When the reaction Br* + H* → HBr(g) (recombinative desorption) at two neighbouring top atoms (Si-Br and Si-H) on otherwise H-terminated Si(111) (in-plane supercell area of 1.15 nm²) is calculated with RPBE//r2SCAN+rVV10 (remark: r2SCAN+rVV10 missed its lab check on barriers; the products lie above the transition state; the saddle covers only part of the step), the activation energy is 2.76 eV and the effective barrier with desorption included (largest climb from any state to a later one along the reaction path) is 2.88 eV.
When an O atom (neighbours Zn at 1.95 Å (which has 4 O), Zn at 2.04 Å (4 O), In at 2.13 Å (5 O), In at 2.39 Å (3 O); 3.52 Å from the defect) at an O vacancy holding one H (charge -1; as H on metal; the missing O was bonded to 2 In and 2 Zn; nearest metals Zn at 1.9 Å, In at 2.1 Å, Zn at 2.4 Å, In at 2.5 Å and Zn at 2.9 Å) in amorphous ternary oxide containing indium and zinc in a mole ratio of 1 to 2 is calculated with LAK on r2SCAN geometries (remark: such values missed their lab check; a learned potential made the glass; it may ionize in a larger cell; metals trap two of the electrons, and in HSE06 such forms are almost never as stable as charge +1; includes a lasting rearrangement of the glass), the oxygen-17 quadrupolar coupling C_Q is -2.89 MHz and the η (EFG) is 0.36.
When the aqueous conversion of [Fe(C2H3O2)(OH)(H2O)4] (octahedral, quintet, ligand bound by 1 carboxyl O) to [Fe(C2H3O2)(OH)(H2O)2] (trigonal bipyramidal, quintet, ligand bound by 2 carboxyl O) (balanced by liquid water; ligand, in any protonation state: acetate) is calculated with r2SCAN-D4/SMD//B3LYP-D4 with no outer waters (remark: not checked against measurements), the standard Gibbs free energy change at 25 °C is -4.5 kJ mol⁻¹.
We ran harmonic transition-state theory on RPBE//rev-vdW-DF2 on RuAl(110), Al/Ru-terminated: cyclo[C(CHCH2)CHCHCHCH]* → cyclo[C(CHCH)CHCHCHCH]* + H* and found that its log10 k_fwd (s⁻¹) at 200 °C is 11.3, its log10 k_fwd (s⁻¹) at 300 °C is 11.6, its log10 k_fwd (s⁻¹) at 400 °C is 11.9 and its log10(k_rev/s⁻¹) at 300 °C, per site at unit coverages is 8.8.
When the surface reaction TiCl4(ad) → TiCl3(ad) + Cl(ad) on the Si termination of C54-TiSi2(111) in the presence of 17.6 preadsorbed H atoms per nm² (in-plane cell area 1.36 nm²) is calculated with r2SCAN+rVV10//rev-vdW-DF2 (remark: the same calculation in rev-vdW-DF2 missed its lab check on clean surfaces' barriers; the surface itself rearranges; the layer has a lower arrangement that the search missed; the barrier may be too high, as the path starts above the reactants' lowest state; the search may have missed a lower arrangement of the layer; may include a further rebuilding of the surface), the activation energy from the adsorbed reactant is 0.75 eV.
We ran r2SCAN+rVV10 on an N atom (bonded to 2 C and Si, and to Zr of the surface) of intact adsorbed SiH2(NEt2)2 on bare m-ZrO2(-111) surface (adsorption density 0.75 nm⁻²) and found that its min. N-C bond distance is 1.49 Å, its max. N-C bond distance is 1.50 Å, its N-Si bond distance is 1.84 Å, its distance from adsorbate N to the bonded surface Zr atom is 2.50 Å and its height z (z = 0 at the top heavy atom of the adsorbate-free surface) is 1.2 Å.
When an N atom (in C6H20N4Ta; bonded to 2 C and Ta; accepting an H bond from O) of the adsorbed product of the step O-Ta(NMe2)4* + NH3 → O-Ta(NH2)(NMe2)3* + HNMe2 (earlier: Ta(NMe2)5 binds at O-H and loses NMe2 as HNMe2) on (101) surface of α-cristobalite SiO2 with a single-silanol density of 4.9 nm⁻² (adsorption density 0.61 nm⁻²) is calculated with HSE06 ΔSCF on r2SCAN+rVV10 geometries (remark: its lab check passed, but had no case like this; the product may have lower forms), the N 1s core-level binding energy (CLBE, from the surface's pre-adsorption vacuum level, aligned to one measured peak) is 404.24 eV.
We ran r2SCAN+rVV10 on the band of the Ge-S stretch of S bonded to Ge and Hf (mixed with the Hf-S stretch of S bonded to Ge and Hf; one mode per cell) at the reacting site after the step S-H* + HfCl4 → S-HfCl3* + HCl on Ge(100)-(2×1) with coadsorbed SH and H (one pair per dimer, all SH along one edge of the dimer row) (in-plane cell area of 1.3 nm²) (remark: the product may have lower forms) and found that its harmonic frequency is 374 cm-1 and its harmonic wavenumber after deuteration (H → D) is 370 cm-1.
We ran PBEsol on HSE06 geometries on the (Y_La + Sr_La) complex in A-lanthanum sesquioxide (charge 0, spin 1/2, about C1 symmetry, nucleus: Sr with 7 O at 2.42 to 2.88 Å, part of the defect, 2.72 Å from the atom with the most spin) (remark: a lower, rearranged state exists) and found that its ⁸⁷Sr quadrupole coupling e²Qq/h is 50.9 MHz and its Voronoi spin population of the atom is -0.004 electrons.
We ran rev-vdW-DF2 on the reaction Ti(N(CH3)2)2Cl2* → Ti(CH3NCH2)(N(CH3)2)Cl2* + H* on Al-terminated Al3Ti(110) precovered with 17.9 Ti per nm² (in-plane cell area 1.4 nm²) (remark: the surface itself rearranges; the program warned about an electronic state; the layer rearranges into a lower form than its reference) and found that its TS C···H distance (bond cleavage) is 1.55 Å, its magnitude of the imaginary vibrational wavenumber at the saddle point, slab kept rigid is 1062 cm-1 and its ZPE difference between transition state and initial state is -0.16 eV.
When amorphous indium tin zinc oxide (In:Sn:Zn = 3:1:2 in atomic ratio) with interstitial hydrogen (sample #5 (145 atoms), Fermi level at the CBM, relative to ½H2) is calculated with r²SCAN (remark: a learned potential made the glass; the activation energy is too high, to judge by measurements on In-Ga-Zn oxides), the E_form,min + E_mig (long-range), charge +1 is -0.40 eV.
When the band of the O-H stretch of weakly hydrogen-bonded OH bonded to Al (4 modes per cell) at the reacting site before the step O-H* + HfCl4 → O-HfCl3* + HCl on OH/H-terminated AlN(10-10) (one OH on each surface Al, one H on each surface N) (in-plane cell area of 0.9 nm²) is calculated with PBEsol (remark: not checked against measurements), the IR intensity per cell with the field normal to the surface is 49 km/mol.
We ran PBE0-D3(BJ)//ωB97X-D3(BJ) on the gas-phase ion-pair formation e⁻ + CoCp(C2Me2)(CO) → Co(C2Me2)(CO)⁺ + Cp⁻ + e⁻ (C2Me2: 2-butyne) (remark: not checked against measurements) and found that its thermochemical reaction threshold ΔE(0 K) is 7.24 eV.
When an O atom (neighbours Ga at 1.87 Å (which has 4 O), Ga at 1.93 Å (4 O), Ga at 1.94 Å (5 O)) in amorphous form of Ga2O3 (defect-free, melt-quenched sample 6, broadened by 1 eV, energy scale aligned to the experimental peak of ZnO) is calculated with r2SCAN with half a core hole (remark: such values missed their lab check; a learned potential made the glass), the O K-edge XANES onset energy at σ = 0.25 Mb is 533.22 eV, the O K-edge XAS centroid (528–548 eV) is 539.29 eV, the location of the 1st of 2 maxima in the O K-edge absorption cross-section is 535.0 eV and the energy of the 2nd of 2 peaks in the O K-edge XANES is 539.4 eV.
When the substitutional Co-Ti pair (both on Cu sites) in Cu (copper) in Fm-3m (AFM pair configuration, d = 2.48 Å vs 2.53 Å on the ideal lattice, 4 host neighbors in common, 108-site cell) is calculated with PBEsol on rescaled r2SCAN geometries (remark: the same calculation in r2SCAN missed its lab check on indium's pairs in Cu and Ag; the functionals find different magnetic states), the binding energy Eb (positive values indicate an attractive interaction) is 0.461 eV.
When gaseous Pt(CH3CH(CH3)O)F5 is calculated with PBE0-D3(BJ)//ωB97X-D3(BJ) (remark: the singlet is spin-contaminated, so the true gap may be twice this; a species has a lower, rearranged form; strong spin-orbit coupling is left out), the singlet energy relative to the triplet is 2.9 kJ mol⁻¹.